DFT results

Sc5Pb3/ZnO(000-1) / DFT (r2SCAN) / interfacial energy γ: -4.27 J/m2
cubic LiBr(110)/monoclinic Al2O3(100) / r2SCAN+rVV10 / separation work: 0.34 J/m2 / smallest cross-interface atomic separation: 2.20 angstrom / interface dipole barrier: 0.54 eV
Fd-3m C(110) on P-3m1 CaZn2As2(0001) / r2SCAN+rVV10 with HSE06 band edges / valence band discontinuity ΔEv (positive if higher in C): -1.21 eV / conduction band discontinuity ΔEc (positive if higher in C): 2.89 eV
P-4m2 InGaAs2(112) [zincblende (110)] on P-4m2 AlInAs2(100) [zincblende (110)], fit 3 / hybrid DFT (HSE06) (remark: not checked against measurements) / valence band discontinuity ΔEv (positive if higher in InGaAs2): 0.23 eV / conduction band discontinuity ΔEc (positive if higher in InGaAs2): -0.60 eV